[r²SCAN+rVV10] platinum (111) surface (remark: the program warned about an electronic state): workfunction = 5.83 eV